## Si–Ge bond oxidation in Si(GeH3)(OH)2-GeH3 (SiGe cluster model) by aqueous H2O2, no further explicit waters, etchant at 1 mol/L, one-step oxidation
LC-ωPBE-D3(BJ)/SMD//B3LYP-D4 results
remark: this method missed its lab check
Gibbs free energy of association of the separated reactants into the reactant complex at 25 °C: 27.7 kJ mol⁻¹
relative Gibbs energy of the TS referenced to separated reactants (Si-O forms, Ge-O forms, Si-Ge breaks, O-O breaks, H transfers, 25 °C): 159.8 kJ mol⁻¹
Gibbs free energy change from the separated reactants to the product complex at 25 °C: -453.5 kJ mol⁻¹

## aqueous Si-O scission with H3PO4 as the etching species (SiF3-OSi(OH)3 cluster for SiO2), no further explicit waters, etchant at 1 mol/L, associative path
ωB97M-V/C-PCM//B3LYP-D4 results
remark: this method missed its lab check
Gibbs free energy of association of the separated reactants into the reactant complex at 25 °C: 8.5 kJ mol⁻¹
ΔG‡(TS1) vs. separated reactants (Si–O formation, 25 °C): 16.8 kJ mol⁻¹
relative Gibbs energy of intermediate 1 (adduct, 25 °C, separated reactants = 0): 10.6 kJ mol⁻¹
second-intermediate free energy referenced to the free reactants (adduct, 25 °C): 48.0 kJ mol⁻¹
Gibbs free energy change from the isolated reactants to transition state 3 (silicon–oxygen bond scission) at 25 °C: 59.6 kJ mol⁻¹
Gibbs free energy change from the separated reactants to the product complex at 25 °C: 38.7 kJ mol⁻¹

## F⁻-induced In–N bond scission in the InN model cluster In(OH)F(H2O)-NHIn(OH)2(H2O) in water, 3 further explicit waters, etchant at 1 mol/L, a path on which the metal first binds the new group
r2SCAN-D4/SMD//B3LYP-D4 results
remark: this method missed its lab check; includes the metal's uptake of water; the metal may hold too few waters; forms with a further bridge, which can be much lower, were left out
Gibbs free energy of association of the separated reactants into the reactant complex at 25 °C: -42.9 kJ mol⁻¹
ΔG‡ of the first step (concerted In–F formation and In–O cleavage) measured from the separated reactants at 25 °C: -15.9 kJ mol⁻¹
ΔG of the intermediate vs. separated reactants (bond intact, new ligand other than H2O on the metal, 25 °C): -44.2 kJ mol⁻¹
Gibbs free energy change from the separated reactants to the product complex at 25 °C: -61.1 kJ mol⁻¹

## F⁻-induced Si–O bond scission in the SiO2 model cluster Si(OSiH3)(OH)2-OSiH3 in water, no further explicit waters, etchant at 1 mol/L, associative path
r2SCAN-D4/SMD//B3LYP-D4 results
remark: this method missed its lab check; with so few waters the separated reactants lie too high, so the etchant seems too reactive
Gibbs free energy of association of the separated reactants into the reactant complex at 25 °C: -51.0 kJ mol⁻¹
ΔG‡(TS1) vs. separated reactants (Si–F formation, 25 °C): -33.6 kJ mol⁻¹
G_rel of the intermediate (adduct, 25 °C, separated reactants as reference): -61.1 kJ mol⁻¹
Gibbs free energy of TS2 (Si–O bond cleavage) relative to the separated reactants at 25 °C: -20.2 kJ mol⁻¹
Gibbs free energy change from the separated reactants to the product complex at 25 °C: -46.6 kJ mol⁻¹

## HF2⁻ attack, with NH4⁺, on the Si-Si bond of SiH(OH)-Si in water, at an edge site of a ten-atom Si cluster capped with H that models a Si(100) surface, 3 further explicit waters, etchant at 1 mol/L, its parts already together, associative path
r2SCAN-D4/SMD//B3LYP-D4 results
remark: this method missed its lab check
Gibbs free energy of association of the separated reactants into the reactant complex at 25 °C: 17.8 kJ mol⁻¹
ΔG_TS1 vs. isolated reactants (Si–F bond making plus 2 H transfers, T = 25 °C): 51.7 kJ mol⁻¹
relative Gibbs energy of intermediate 1 (adduct, 25 °C, separated reactants = 0): 33.7 kJ mol⁻¹
ΔG(TS2, Si–Si cleavage) vs. separated reactants at 25 °C: 62.7 kJ mol⁻¹
ΔG(IM2) relative to isolated reactants (bond cleaved, new group on central atom, T = 25 °C): 43.4 kJ mol⁻¹
G(TS3, 2 H transfers) − ΣG(isolated reactants) at 25 °C: 37.9 kJ mol⁻¹

## aqueous oxidation of the Si-As bond of SiH2(OH)-AsH2 (a cluster model of arsenic-doped silicon) by peracetic acid with HF, 3 further explicit waters, etchant at 1 mol/L, its parts already together, multistep oxidation
r2SCAN-D4/SMD//B3LYP-D4 results
remark: this method missed its lab check
Gibbs free energy of association of the separated reactants into the reactant complex at 25 °C: 12.5 kJ mol⁻¹
Gibbs free energy difference ΔG at 25 °C of transition state 1 (Si-O formation accompanied by H transfer) with respect to the sum of the isolated reactants: 57.0 kJ mol⁻¹
G_rel of the intermediate (adduct, 25 °C, separated reactants as reference): 54.6 kJ mol⁻¹
relative free energy of TS2 with respect to the isolated reactants (As-O formation, Si-As and O-O bond cleavage, transfer of 2 H, at 25 °C): 43.8 kJ mol⁻¹
Gibbs free energy change from the separated reactants to the product complex at 25 °C: -371.2 kJ mol⁻¹

## aqueous cleavage of the Ge-Ge bond of Ge(OGeH3)2(GeH3)-GeH3 (a cluster model of germanium under its native oxide) by water, 3 further explicit waters, in pure water, associative path
PBE0-D3(BJ)/SMD//B3LYP-D4 results
remark: this method missed its lab check
Gibbs free energy of association of the separated reactants into the reactant complex at 25 °C: 10.5 kJ mol⁻¹
relative Gibbs energy of intermediate 1 (adduct, 25 °C, separated reactants = 0): 97.5 kJ mol⁻¹
ΔG(TS2, Ge–Ge cleavage) vs. separated reactants at 25 °C: 133.5 kJ mol⁻¹
ΔG(IM2) relative to isolated reactants (bond cleaved, new group on central atom, T = 25 °C): 120.9 kJ mol⁻¹
Gibbs free energy change from the separated reactants to the product complex at 25 °C: 9.4 kJ mol⁻¹

## aqueous cleavage of the Si-Si bond of SiF3-SiH2CH3 (a cluster model of carbon-doped silicon) by water, 3 further explicit waters, in pure water, associative path
ωB97M-V/SMD//B3LYP-D4 results
remark: this method missed its lab check
Gibbs free energy of association of the separated reactants into the reactant complex at 25 °C: 20.1 kJ mol⁻¹
ΔG‡(TS1) vs. separated reactants (Si–O formation, 25 °C): 21.3 kJ mol⁻¹
relative Gibbs energy of intermediate 1 (adduct, 25 °C, separated reactants = 0): 19.4 kJ mol⁻¹
Gibbs free energy of TS2 (Si–O bond formation) relative to the separated reactants at 25 °C: 43.7 kJ mol⁻¹
second-intermediate free energy referenced to the free reactants (adduct, 25 °C): 37.7 kJ mol⁻¹
Gibbs energy of the third transition state relative to the separated reactants (Si-Si breaks and H transfer, 25 °C): 128.4 kJ/mol

## the aqueous cleavage of the Si-H bond of Si(SiH3)3-H (a cluster model of silicon) by HF2⁻, 6 further explicit waters, etchant at 1 mol/L, associative path
ωB97M-V/SMD//B3LYP-D4 results
remark: this method missed its lab check
Gibbs free energy of association of the separated reactants into the reactant complex at 25 °C: 28.7 kJ mol⁻¹
ΔG‡(TS1) vs. separated reactants (Si–F formation, 25 °C): 81.9 kJ mol⁻¹
G_rel of the intermediate (adduct, 25 °C, separated reactants as reference): 68.1 kJ mol⁻¹
G_rel of TS2 (Si-H scission, 2 H transfers, T = 25 °C, isolated reactants as zero): 104.4 kJ mol⁻¹
Gibbs free energy change from the separated reactants to the product complex at 25 °C: -28.9 kJ mol⁻¹

## F⁻-induced Si–Ge bond scission in the SiGe model cluster Si(GeH3)(OH)2-GeH3 in water, 4 further explicit waters, etchant at 1 mol/L, associative path
r2SCAN-D4/SMD//B3LYP-D4 results
remark: this method missed its lab check
Gibbs free energy of association of the separated reactants into the reactant complex at 25 °C: 1.7 kJ mol⁻¹
ΔG‡(TS1) vs. separated reactants (Si–F formation, 25 °C): 26.4 kJ mol⁻¹
relative Gibbs energy of intermediate 1 (adduct, 25 °C, separated reactants = 0): 14.1 kJ mol⁻¹
Gibbs free energy of TS2 (Si–Ge bond cleavage) relative to the separated reactants at 25 °C: 20.5 kJ mol⁻¹
ΔG(IM2) relative to isolated reactants (bond cleaved, new group on central atom, T = 25 °C): -6.2 kJ mol⁻¹
free energy of the third activated complex (H transfer) relative to the sum of the individual reactant free energies at 25 °C: -2.3 kJ mol⁻¹

## the aqueous cleavage of the Hf-N bond of HfF3-NH2 (a cluster model of the oxidised surface of a nitride of Hf) by OH⁻, 3 further explicit waters, etchant at 1 mol/L, hydrolysis
PBE0-D3(BJ)/SMD//B3LYP-D4 results
remark: this method missed its lab check; includes the metal's uptake of water; the metal may hold too few waters
Gibbs free energy of association of the separated reactants into the reactant complex at 25 °C: -183.3 kJ mol⁻¹
free energy barrier to Hf–N bond breaking measured from the isolated reactants at 25 °C: -128.4 kJ mol⁻¹
Gibbs free energy change from the separated reactants to the product complex at 25 °C: -175.6 kJ mol⁻¹

## H3O⁺-assisted cleavage of the Si-Si bond in the silicon model cluster Si(SiH3)2F-SiH3 by HF in water, 3 further explicit waters, etchant at 1 mol/L, its parts already together, associative path
ωB97M-V/C-PCM//B3LYP-D4 results
remark: this method missed its lab check
Gibbs free energy of association of the separated reactants into the reactant complex at 25 °C: 37.6 kJ mol⁻¹
G_rel of the intermediate (adduct, 25 °C, separated reactants as reference): 76.0 kJ mol⁻¹
Gibbs free energy of TS2 (Si–Si cleavage with 3 H transfers) relative to the separated reactants at 25 °C: 152.7 kJ mol⁻¹
Gibbs free energy change from the separated reactants to the product complex at 25 °C: -75.0 kJ mol⁻¹

## reaction Si(OH)F2-OSi(OH)3 + HO2⁻ (aq, Si-O cleavage, anion O-O bond kept, SiO2 cluster model), 3 further explicit waters, etchant at 1 mol/L, associative path
ωB97M-V/C-PCM//B3LYP-D4 results
remark: this method missed its lab check
Gibbs free energy of association of the separated reactants into the reactant complex at 25 °C: -54.8 kJ mol⁻¹
Gibbs free energy difference ΔG at 25 °C of transition state 1 (Si-O formation accompanied by H transfer) with respect to the sum of the isolated reactants: -18.4 kJ mol⁻¹
relative Gibbs energy of intermediate 1 (adduct, 25 °C, separated reactants = 0): -57.3 kJ mol⁻¹
Gibbs free energy of TS2 (Si–O bond formation) relative to the separated reactants at 25 °C: -11.7 kJ mol⁻¹
second-intermediate free energy referenced to the free reactants (adduct, 25 °C): -20.7 kJ mol⁻¹
G(TS3, 3 H transfers) − ΣG(isolated reactants) at 25 °C: 17.0 kJ mol⁻¹

## wet-etch acid hydrolysis of the Si-O bond of Si(CH2NH2)(OH)2-OSiH3 by H3O⁺ in water (cluster model of a low-κ film or silane monolayer), 3 further explicit waters, etchant at 1 mol/L, associative path
PBE0-D3(BJ)/SMD//B3LYP-D4 results
remark: this method missed its lab check
Gibbs free energy of association of the separated reactants into the reactant complex at 25 °C: -46.7 kJ mol⁻¹
G_rel of the intermediate (adduct, 25 °C, separated reactants as reference): 22.3 kJ mol⁻¹
Gibbs free energy change from the separated reactants to the product complex at 25 °C: -33.6 kJ mol⁻¹

## the aqueous cleavage of the Si-N bond of Si(OH)3-N(CH3)SiH3 (a cluster model of SiCN) by HF2⁻, 3 further explicit waters, etchant at 1 mol/L, associative path
ωB97M-V/SMD//B3LYP-D4 results
remark: this method missed its lab check
Gibbs free energy of association of the separated reactants into the reactant complex at 25 °C: 6.3 kJ mol⁻¹
ΔG‡(TS1) vs. separated reactants (Si–F formation, 25 °C): 50.9 kJ mol⁻¹
G_rel of the intermediate (adduct, 25 °C, separated reactants as reference): -12.0 kJ mol⁻¹
Gibbs free energy of TS2 (Si–N bond cleavage) relative to the separated reactants at 25 °C: -10.8 kJ mol⁻¹
Gibbs free energy change from the separated reactants to the product complex at 25 °C: -37.3 kJ mol⁻¹

## hydrated F⁻ cleaving the SiH2-SiH2 Si-Si bond of ring SiH2(SiH2)5, a cluster model of amorphous silicon, 3 further explicit waters, etchant at 1 mol/L, associative path
ωB97M-V/C-PCM//B3LYP-D4 results
remark: this method missed its lab check
Gibbs free energy of association of the separated reactants into the reactant complex at 25 °C: 39.4 kJ mol⁻¹
ΔG‡(TS1) vs. separated reactants (Si–F formation, 25 °C): 53.4 kJ mol⁻¹
relative Gibbs energy of intermediate 1 (adduct, 25 °C, separated reactants = 0): 48.6 kJ mol⁻¹
ΔG(IM2) relative to isolated reactants (bond cleaved, new group on central atom, T = 25 °C): 73.8 kJ mol⁻¹
ΔG(INT3) vs. separated reactants (bond broken, new group on the center, 25 °C): 73.1 kJ mol⁻¹
ΔG_TS4 relative to the sum of the isolated reactants (H transfer, T = 25 °C): 85.1 kJ mol⁻¹

## oxidation of the Si–H bond in the SiGe cluster model SiH2(GeH3)–H by ClO⁻ in water, 3 further explicit waters, etchant at 1 mol/L, multistep oxidation
DLPNO-CCSD(T)/CBS//B3LYP-D4 plus ωB97M-V/SMD solvation results
remark: this method missed its lab check
Gibbs free energy of association of the separated reactants into the reactant complex at 25 °C: 31.6 kJ mol⁻¹
ΔG‡(TS1) vs. separated reactants (Si–O formation, 25 °C): 49.6 kJ mol⁻¹
G_rel of the intermediate (adduct, 25 °C, separated reactants as reference): 45.4 kJ mol⁻¹
Gibbs energy of the second transition state relative to the separated reactants, H–O forms, Si–H breaks and O–Cl breaks, 25 °C: 81.6 kJ mol⁻¹
Gibbs free energy change from the separated reactants to the product complex at 25 °C: -374.8 kJ mol⁻¹

## Si–N bond rupture upon H3PO4 attack on the silicon nitride model compound Si(NH2)2(OH)-NHSiH3 in aqueous media, 1 further explicit water, etchant at 1 mol/L, associative path
PBE0-D3(BJ)/SMD//B3LYP-D4 results
remark: this method missed its lab check
Gibbs free energy of association of the separated reactants into the reactant complex at 25 °C: -34.7 kJ mol⁻¹
relative Gibbs energy of intermediate 1 (adduct, 25 °C, separated reactants = 0): -70.2 kJ mol⁻¹
ΔG‡ of TS2 (2 H transfers) measured from the separated reactants at 25 °C: -41.0 kJ mol⁻¹
second-intermediate free energy referenced to the free reactants (adduct, 25 °C): -49.9 kJ mol⁻¹
free energy of the third activated complex (H transfer) relative to the sum of the individual reactant free energies at 25 °C: -37.1 kJ mol⁻¹
relative Gibbs energy of intermediate 3 (adduct, 25 °C, separated reactants = 0): -52.0 kJ mol⁻¹

## aqueous In-N scission with HBr as the etching species (In(OH)2(H2O)-NH2 cluster for InN), 3 further explicit waters, etchant at 1 mol/L, its parts already together, a path on which the metal first binds the new group
ωB97M-V/SMD//B3LYP-D4 results
remark: this method missed its lab check; includes the metal's uptake of water; the metal may hold too few waters
Gibbs free energy of association of the separated reactants into the reactant complex at 25 °C: -66.1 kJ mol⁻¹
ΔG of the intermediate vs. separated reactants (bond intact, new ligand other than H2O on the metal, 25 °C): -78.6 kJ mol⁻¹
Gibbs free energy change from the separated reactants to the product complex at 25 °C: -57.6 kJ mol⁻¹

## aqueous-phase oxidation of the germanium–silicon bond in GeH3-SiH3 (a model cluster for SiGe) using H2O2 as the oxidant along with NH3, 3 further explicit waters, etchant at 1 mol/L, its parts already together, multistep oxidation
LC-ωPBE-D3(BJ)/SMD//B3LYP-D4 results
remark: this method missed its lab check
Gibbs free energy of association of the separated reactants into the reactant complex at 25 °C: 27.6 kJ mol⁻¹
ΔG‡(TS1) vs. separated reactants (Si–O formation, 25 °C): 62.1 kJ mol⁻¹
ΔG (separated reactants → intermediate, bond uncleaved, T = 25 °C): 60.8 kJ mol⁻¹
Gibbs energy of the second transition state relative to the separated reactants (Ge-O forms, Ge-Si breaks, O-O breaks and H transfer, 25 °C): 103.0 kJ/mol
Gibbs free energy change from the separated reactants to the product complex at 25 °C: -393.6 kJ mol⁻¹

## the aqueous cleavage of the Si-O bond of Si(OSiH3)2(OH)-OH (a cluster model of SiO2) by HF2⁻ with NH4⁺, 3 further explicit waters, etchant at 1 mol/L, its parts already together, associative path
ωB97M-V/SMD//B3LYP-D4 results
remark: this method missed its lab check
Gibbs free energy of association of the separated reactants into the reactant complex at 25 °C: 11.8 kJ mol⁻¹
ΔG‡(TS1) vs. separated reactants (Si–F formation, 25 °C): 49.1 kJ mol⁻¹
relative Gibbs energy of intermediate 1 (adduct, 25 °C, separated reactants = 0): 35.7 kJ mol⁻¹
ΔG(separated reactants → TS2) at 25 °C (H transfer): 58.2 kJ mol⁻¹
second-intermediate free energy referenced to the free reactants (adduct, 25 °C): 26.2 kJ mol⁻¹
relative Gibbs energy of intermediate 3 (adduct, 25 °C, separated reactants = 0): 31.3 kJ mol⁻¹

## the aqueous cleavage of the Al-N bond of Al(OH)2(H2O)-NHAl(OH)2(H2O) (a cluster model of AlN) by H3PO4, 3 further explicit waters, etchant at 1 mol/L, a path on which the metal first binds the new group
LC-ωPBE-D3(BJ)/SMD//B3LYP-D4 results
remark: this method missed its lab check; includes the metal's uptake of water; the metal may hold too few waters; forms with a further bridge, which can be much lower, were left out
Gibbs free energy of association of the separated reactants into the reactant complex at 25 °C: -29.4 kJ mol⁻¹
ΔG‡(TS1) vs. separated reactants (Al–O formation, 25 °C): -11.1 kJ mol⁻¹
Gibbs free energy change from the separated reactants to the product complex at 25 °C: -109.3 kJ mol⁻¹

## F⁻-induced Sc–O bond scission in the Sc2O3 model cluster ScF2(H2O)-OSc(OH)2(H2O) in water, 3 further explicit waters, etchant at 1 mol/L, a path on which the metal first binds the new group
PBE0-D3(BJ)/SMD//B3LYP-D4 results
remark: this method missed its lab check; includes the metal's uptake of water; the metal may hold too few waters; forms with a further bridge, which can be much lower, were left out
Gibbs free energy of association of the separated reactants into the reactant complex at 25 °C: -52.7 kJ mol⁻¹
Gibbs free energy at 25 °C of intermediate Int1 (after the metal binds a new ligand other than water, before bond cleavage) referenced to the infinitely separated reactants: -74.1 kJ mol⁻¹
ΔG‡ of TS2 (2 H transfers) measured from the separated reactants at 25 °C: -41.8 kJ mol⁻¹
second-intermediate free energy referenced to the free reactants (bond not yet broken, entering group other than water bonded to the metal, 25 °C): -45.9 kJ mol⁻¹
Gibbs free energy change from the isolated reactants to transition state 3 (scandium–oxygen bond scission) at 25 °C: -30.6 kJ mol⁻¹

## B-O bond cleavage in the borosilicate glass cluster model BF2-OSi(OH)3 by two HF molecules in aqueous solution, 3 further explicit waters, etchant at 1 mol/L, its parts already together, associative path
ωB97M-V/C-PCM//B3LYP-D4 results
remark: this method missed its lab check
Gibbs free energy of association of the separated reactants into the reactant complex at 25 °C: 17.8 kJ mol⁻¹
ΔG_TS1 vs. isolated reactants (B–F bond making plus 3 H transfers, T = 25 °C): 26.8 kJ mol⁻¹
relative Gibbs energy of intermediate 1 (adduct, 25 °C, separated reactants = 0): -29.1 kJ mol⁻¹
second-intermediate free energy referenced to the free reactants (adduct, 25 °C): -14.7 kJ mol⁻¹
Gibbs free energy change from the separated reactants to the product complex at 25 °C: -45.8 kJ mol⁻¹

## Zn-O cleavage step in wet etching of In, Ga, Zn or Sn oxide (e.g. IGZO or ITO) with aqueous H3PO4 (cluster model Zn(OH)(H2O)2-OSn(OH)3), 3 further explicit waters, etchant at 1 mol/L, a path on which the metal first binds the new group
ωB97M-V/C-PCM//B3LYP-D4 results
remark: this method missed its lab check; includes the metal's uptake of water; the metal may hold too few waters; forms with a further bridge, which can be much lower, were left out
Gibbs free energy of association of the separated reactants into the reactant complex at 25 °C: -138.5 kJ mol⁻¹
ΔG of the intermediate vs. separated reactants (bond intact, new ligand other than H2O on the metal, 25 °C): -144.8 kJ mol⁻¹
Gibbs free energy of TS2 (Zn–O bond cleavage) relative to the separated reactants at 25 °C: -124.2 kJ mol⁻¹
Gibbs free energy change from the separated reactants to the product complex at 25 °C: -141.9 kJ mol⁻¹

## aqueous Al-N scission with H2SO4 as the etching species (Al(OH)2(H2O)-NHAl(OH)2(H2O) cluster for AlN), 3 further explicit waters, etchant at 1 mol/L, its parts already together, a path on which the metal first binds the new group
PBE0-D3(BJ)/SMD//B3LYP-D4 results
remark: this method missed its lab check; includes the metal's uptake of water; the metal may hold too few waters; forms with a further bridge, which can be much lower, were left out
Gibbs free energy of association of the separated reactants into the reactant complex at 25 °C: -73.3 kJ mol⁻¹
ΔG‡(TS1) vs. separated reactants (Al–O formation, 25 °C): -25.7 kJ mol⁻¹
ΔG(TS2, Al–N cleavage + H transfer) vs. separated reactants at 25 °C: -20.7 kJ mol⁻¹
Gibbs free energy change from the separated reactants to the product complex at 25 °C: -118.7 kJ mol⁻¹

## aqueous oxidation of the Si-Si bond of SiF3-SiF3 (a cluster model of silicon) by peracetic acid, 3 further explicit waters, etchant at 1 mol/L, multistep oxidation
PBE0-D3(BJ)/SMD//B3LYP-D4 results
remark: this method missed its lab check
Gibbs free energy of association of the separated reactants into the reactant complex at 25 °C: 9.6 kJ mol⁻¹
ΔG‡(TS1) vs. separated reactants (Si–O formation, 25 °C): 10.5 kJ mol⁻¹
ΔG(IM1) vs. separated reactants (bond intact, 25 °C): -11.8 kJ mol⁻¹
Gibbs free energy of TS2 (Si–O bond formation) relative to the separated reactants at 25 °C: 11.0 kJ mol⁻¹
Gibbs energy of the second intermediate relative to the separated reactants, with the bond intact, 25 °C: 0.1 kJ mol⁻¹
Gibbs energy of the third intermediate relative to the separated reactants (with the bond whole, 25 °C): 4.6 kJ/mol

## aqueous cleavage of the Si-B bond of SiH2(OH)-BH3⁻ (a cluster model of boron-doped silicon) by HF2⁻ with NH4⁺, 3 further explicit waters, etchant at 1 mol/L, its parts already together, direct path with no adduct
r2SCAN-D4/SMD//B3LYP-D4 results
remark: this method missed its lab check
Gibbs free energy of association of the separated reactants into the reactant complex at 25 °C: 17.2 kJ mol⁻¹
free energy ΔG at 25 °C of the first activated complex, for transfer of H, taking the separated reactants as zero: 74.5 kJ mol⁻¹
ΔG (separated reactants → intermediate, bond uncleaved, T = 25 °C): 29.7 kJ mol⁻¹
Gibbs free energy change from the separated reactants to the product complex at 25 °C: -96.2 kJ mol⁻¹

## aqueous oxidation of the Si-Si bond of SiH(SiH3)(OH)-SiH3 (a silicon cluster model) by H2O2 with F⁻, 3 further explicit waters, etchant at 1 mol/L, its parts already together, multistep oxidation
LC-ωPBE-D3(BJ)/SMD//B3LYP-D4 results
remark: this method missed its lab check
Gibbs free energy of association of the separated reactants into the reactant complex at 25 °C: 6.7 kJ mol⁻¹
Gibbs free energy difference ΔG at 25 °C of transition state 1 (Si-O formation accompanied by H transfer) with respect to the sum of the isolated reactants: 57.8 kJ mol⁻¹
G_rel of the intermediate (adduct, 25 °C, separated reactants as reference): 42.6 kJ mol⁻¹
free energy of the second transition state (Si–O bond forming, Si–Si and O–O bonds breaking, hydrogen transfer) with respect to the isolated reactants at 25 °C: 94.3 kJ mol⁻¹
Gibbs free energy change from the separated reactants to the product complex at 25 °C: -500.3 kJ mol⁻¹

## Zn–Te bond oxidation in Zn(OH)(H2O)2-TeH (ZnTe cluster model) by aqueous H2O2, 3 further explicit waters, etchant at 1 mol/L, multistep oxidation
r2SCAN-D4/SMD//B3LYP-D4 results
remark: this method missed its lab check; includes the metal's uptake of water; the metal may hold too few waters
Gibbs free energy of association of the separated reactants into the reactant complex at 25 °C: -15.3 kJ mol⁻¹
Gibbs free energy difference ΔG at 25 °C of transition state 1 (Zn-O formation accompanied by H transfer) with respect to the sum of the isolated reactants: 18.5 kJ mol⁻¹
ΔG of the intermediate vs. separated reactants (bond intact, new ligand other than H2O on the metal, 25 °C): -13.0 kJ mol⁻¹
G(TS2) − G(separated reactants) at 25 °C (TS2: Te–O formation, Zn–Te and O–O cleavage, H transfer): 30.9 kJ mol⁻¹
Gibbs free energy change from the separated reactants to the product complex at 25 °C: -207.1 kJ mol⁻¹

## the aqueous cleavage of the B-N bond of B(NH2)2-NHB(NH2)2 (a cluster model of boron nitride) by water (helped by H3PO4), 3 further explicit waters, etchant at 1 mol/L, associative path
ωB97M-V/SMD//B3LYP-D4 results
remark: this method missed its lab check
Gibbs free energy of association of the separated reactants into the reactant complex at 25 °C: 1.7 kJ mol⁻¹
Gibbs free energy difference ΔG at 25 °C of transition state 1 (B-O formation accompanied by H transfer) with respect to the sum of the isolated reactants: 27.1 kJ mol⁻¹
relative Gibbs energy of intermediate 1 (adduct, 25 °C, separated reactants = 0): -15.8 kJ mol⁻¹
ΔG(separated reactants → TS2) at 25 °C (H transfer): -15.8 kJ mol⁻¹
second-intermediate free energy referenced to the free reactants (adduct, 25 °C): -53.1 kJ mol⁻¹
free energy of the third activated complex (H transfer) relative to the sum of the individual reactant free energies at 25 °C: -41.1 kJ mol⁻¹

## the aqueous oxidation of the Ge-Ge bond of GeH3-GeH3 (a cluster model of germanium) by H2O2 with HCl, 3 further explicit waters, etchant at 1 mol/L, its parts already together, one-step oxidation
LC-ωPBE-D3(BJ)/SMD//B3LYP-D4 results
remark: this method missed its lab check
Gibbs free energy of association of the separated reactants into the reactant complex at 25 °C: 26.6 kJ mol⁻¹
Gibbs free energy of activation from the separated reactants, 2 × Ge–O formed, Ge–Ge and O–O broken, H transferred, T = 25 °C: 180.0 kJ mol⁻¹
Gibbs free energy change from the separated reactants to the product complex at 25 °C: -339.8 kJ mol⁻¹